When AsIO5 (space group Cc) is calculated with DFT (r2SCAN), the As 4s orbital occupancy per atom is 0.5, the arsenic 4s band centre (filled states only, valence band top at zero) is -9.14 eV, the As 4p orbital occupancy per atom is 1.1, the arsenic 4p band centre (filled states only, valence band top at zero) is -5.07 eV, the I 5p orbital occupancy per atom is 2.1 and the iodine 5p band centre (filled states only, valence band top at zero) is -5.68 eV.